crystal & symmetry & system & method & remark & result \\
\hline
Ti$_{6}$SnSb$_{2}$ & P-62m, No. 189 & - & vdW-DF-C09 & doubtful: it includes the strain energy of another functional's geometry & enthalpy of formation -0.37 eV atom⁻¹ \\
Cs$_{2}$Au$_{2}$Se$_{3}$S & Amm2, No. 38 & - & GGA-PBEsol & - & wavenumber of the lowest-lying optical phonon at the Brillouin zone centre (negative if imaginary) 19.03 cm^-1 \\
MoRh & P4/mmm, No. 123 & - & GGA-PBEsol & - & density of electronic states g(E) within roughly 0.2 eV on either side of the Fermi level 0.533 states/eV per atom; average Fermi velocity 7.087 10⁵ m/s; direction-averaged Drude plasma frequency 7.515 eV; bare in-plane plasma frequency ω$_{p}$,ab 7.702 eV; Drude ħω_p (c-axis component) 7.125 eV; directionally averaged resistivity–mean free path product 7.032 10⁻¹⁶ Ω m² \\
wurtzite cadmium(II) selenide & - & +2% (10-10) biaxial strain, out-of-plane dimension fixed & HSE06 hybrid DFT & without LO-TO splitting & highest-frequency Γ mode without LO–TO splitting 171 cm^-1 \\